Calculations on an H atom (neighbours Zn at 1.68 Å (which has 3 O), Zn at 1.70 Å (3 O); nearest O at 2.69 and 2.73 Å) at an O vacancy holding one H (charge 0; as H on metal; the missing O was bonded to 1 In, 1 Ga and 2 Zn; nearest metals Zn at 1.8 Å, Ga at 1.9 Å, Zn at 2.1 Å, In at 2.6 Å and Zn at 3.3 Å) in a-InGaZnO (In:Ga:Zn = 4:2:3) with DFT-r2SCAN (remark: not checked against measurements; a learned potential made the glass; it may ionize in a larger cell; this form is never the stable one in HSE06) yield an isotropic hyperfine coupling a_iso(¹H) of 100 MHz, a principal value of A(¹H) with the smallest magnitude of 98.0 MHz, a principal hyperfine parameter Aii of ¹H (second largest in magnitude) of 99.0 MHz and a largest-magnitude eigenvalue of the ¹H hyperfine matrix of 104 MHz.
Calculations on the third transition state (TS3) on the pathway in which HF₂⁻ attacks Sn(OH)₂F-OSn(OH)₃ (a cluster representing SnO₂) in water and cleaves its Sn–O bond (3 further explicit waters, etchant at 1 mol/L, a path on which the metal first binds the new group; at this point: Sn-O forms and Sn-O breaks) with ωB97M-V/SMD//B3LYP-D4 yield a Wiberg index of the scissile Sn–O bond to the leaving group of 0.19, an IAO net charge q(Sn) of the central atom of 2.02 e, a leaving O atom charge (IAO) of -0.87 e and a forming-bond Sn–O Wiberg index of 0.18.
With rev-vdW-DF2, we obtain for the dissociation of adsorbed CH₃CHCH into adsorbed CH₃CCH and H on Rh(100) (remark: not checked against measurements) a ΔEr (each adsorbed species calculated separately) of -0.72 eV.
Calculations on a B antisite on the N site next to a B antisite on the N site in hexagonal boron nitride (at the measured lattice, charge +1, spin 1/2, about Cs symmetry, nucleus: N with 3 B at 1.45 Å, 3.56 Å from the atom with the most spin, mean of 2 alike) with DFT-HSE06 yield a principal component of A(¹⁴N) with the smallest absolute value of 1.06 MHz, an intermediate-magnitude principal value of the ¹⁴N hyperfine tensor of 1.07 MHz, a principal ¹⁴N hyperfine coupling constant of largest magnitude of 6.02 MHz and a core contribution to A_iso(¹⁴N) of -1.53 MHz.